With vdW-DF2, we obtain for the (010) AlPtY surface (space group Pnma) (6.6 Å film) a vacuum work function of 4.19 eV.

With HSE06, we obtain for the (100) BiKO2 surface (space group C2/c) (12.8 Å film) an ionisation energy of 5.75 eV.

Calculations on the (11-20) Al2La3Mg surface (space group P-3m1) (8.0 Å film) with r2SCAN yield a vacuum work function of 3.25 eV.

With OFR2, we obtain for the (0001) Sn4Pd2Sb surface (space group R-3m) (9.5 Å film) a density of electronic states g(E) within roughly 0.2 eV on either side of the Fermi level of 0.488 states/eV per atom.

With PET-OMat-S (machine-learned potential), we obtain for the (10-10) RhMg2 surface (space group P-62m) (12.9 Å film) a surface energy per unit area of 1.05 J/m².

Calculations on a neutral Mg-on-In antisite in Ca3Mg3In2 (space group P-62m) (24-atom cell) with rev-vdW-DF2 yield a density of electronic states g(E) within roughly 0.4 eV on either side of the Fermi level of 0.683 states/eV per atom.

Calculations on MoSi2-type AlAu2 with AM05 yield a density of electronic states g(E) within roughly 0.4 eV on either side of the Fermi level of 0.235 states/eV per atom.

With optB86b-vdW, we obtain for a neutral Mo vacancy (next to 8 Mo) in Mo7Ni (space group Im-3m) (32-atom cell, Mo-rich) (remark: doubtful: it includes the strain energy of another functional's geometry) a formation enthalpy of 2.85 eV.